Simulation summary

1. Y2Ni4AlGe3 (space group P-4m2): optPBE-vdW DOS near EF (about ±0.2 eV) 0.609 states/eV per atom
2. AlAuW₂ (space group #139): HSE06 DOS near EF (about ±0.2 eV) 0.361 states/eV per atom, average vF 6.743 10⁵ m/s
3. Co₇W (space group #225), ε_biax = +2% in the (001) plane: LDA DOS near EF (about ±0.2 eV) 1.176 states/eV per atom, spin polarisation near the Fermi level -27.67 %, maximum local spin moment 1.645 μB, magnetocrystalline anisotropy per atom (positive favours an easy axis over an easy plane) -0.062 meV per atom, magnetocrystalline anisotropy energy density (positive for an easy axis) -0.938 MJ/m³, orbital magnetic moment of the most magnetic element 0.047 μB
4. In (space group I4/mmm), +3% uniaxial strain along [001]: AM05 DOS near EF (about ±0.2 eV) 0.434 states/eV per atom, average vF 15.39 10⁵ m/s
5. AlGaIr₄Ni₂ (space group #123): r²SCAN+rVV10 DOS near EF (about ±0.2 eV) 0.696 states/eV per atom, spin polarisation near the Fermi level -61.12 %, maximum local spin moment 1.105 μB
6. AlPd₆Ta (space group #123): WC DOS near EF (about ±0.2 eV) 0.130 states/eV per atom
7. GaPdPt₂Sc₄ (space group #166), [0001] axis strained uniaxially by +0.75%: HSE06 DOS near EF (about ±0.2 eV) 0.468 states/eV per atom, energy relative to the unstrained structure 0.506 meV per atom, axial stress under uniaxial loading (tensile positive) 1.119 GPa
8. MnPtSn (space group #216), at the lattice parameters of UPtSn: PBEsol DOS near EF (about ±0.2 eV) 0.733 states/eV per atom, average vF 5.242 10⁵ m/s, spin polarisation near the Fermi level -30.02 %, G_VRH 22.83 GPa, VRH-averaged elastic modulus E 55.51 GPa, C11 57.99 GPa
9. RhV₇ (space group #139), ε_biax = -3% in the (001) plane, all other strains zero: LAK (remark: doubtful: the average over energy may be far from the value at the Fermi level itself, and can even change the other way) DOS near EF (about ±0.2 eV) 0.789 states/eV per atom
10. Al₃Au₅ (space group #123): r2SCAN DOS near EF (about ±0.2 eV) 0.218 states/eV per atom
11. Bi₃NiPt (space group #11), [001] axis strained uniaxially by +0.75%: HSE12s DOS near EF (about ±0.2 eV) 0.416 states/eV per atom
12. Cl₃KZr (space group #194): r²SCAN+SOC (remark: doubtful) DOS near EF (about ±0.2 eV) 0.396 states/eV per atom
13. NbWMoSe6 (space group Cm): HSE06+D3(BJ) DOS near EF (about ±0.2 eV) 0.314 states/eV per atom
14. vanadium digermanide (VGe₂) (space group #180): PBEsol DOS near EF (about ±0.2 eV) 0.638 states/eV per atom, G_VRH 114.0 GPa, VRH-averaged elastic modulus E 273.0 GPa, C11 286.5 GPa, C12 65.55 GPa, C13 71.47 GPa
15. CuGaMn₂ (space group #216): PBEsol DOS near EF (about ±0.2 eV) 0.506 states/eV per atom, average vF 2.333 10⁵ m/s, spin polarisation near the Fermi level -40.90 %, maximum local spin moment 2.747 μB
16. AlInPSb (space group #47), at the lattice parameters of InGaPSb: mBEEF DOS near EF (about ±0.2 eV) 0.476 states/eV per atom
17. Au₃Cr (space group #221), ε_biax = +2% in the (001) plane, all other strains zero: HSE06 DOS near EF (about ±0.2 eV) 0.245 states/eV per atom, spin polarisation near the Fermi level -33.82 %, maximum local spin moment 4.193 μB
18. HgTa₃ (space group #223): PBEsol (remark: doubtful) DOS near EF (about ±0.2 eV) 1.562 states/eV per atom
19. BIr₃Sm (space group #221): r2SCAN DOS near EF (about ±0.2 eV) 1.670 states/eV per atom, spin polarisation near the Fermi level 69.22 %, maximum local spin moment 5.047 μB
20. AuCo₂CuPt₄ (space group #99), ε_biax = +3% in the (110) plane, all other strains zero: PBEsol DOS near EF (about ±0.2 eV) 0.930 states/eV per atom, spin polarisation near the Fermi level -50.49 %, maximum local spin moment 2.034 μB, energy relative to the unstrained structure 35.21 meV per atom, half-trace of the in-plane stress tensor (compression negative) 12.46 GPa
21. Hg₂Mn₂SeTe₃ (space group #8), at the lattice parameters of Zn₂Hg₂SeTe₃: r2SCAN DOS near EF (about ±0.2 eV) 0.040 states/eV per atom, spin polarisation near the Fermi level 57.83 %, maximum local spin moment 4.388 μB
22. CoNbSe₂ (space group #115), ε_biax = +1.2% in the (001) plane: vdW-DF-cx DOS near EF (about ±0.2 eV) 0.761 states/eV per atom, average vF 1.643 10⁵ m/s, spin polarisation near the Fermi level -3.21 %, maximum local spin moment 0.430 μB, energy relative to the unstrained structure 3.117 meV per atom, half-trace of the in-plane stress tensor (compression negative) 1.905 GPa
23. CdS₂Sn₄Te₃ (space group #139), at the lattice parameters of PbSn₄S₂Te₃: BEEF-vdW DOS near EF (about ±0.2 eV) 0.248 states/eV per atom
24. MgPd₅ (space group #12): HSE06 DOS near EF (about ±0.2 eV) 0.764 states/eV per atom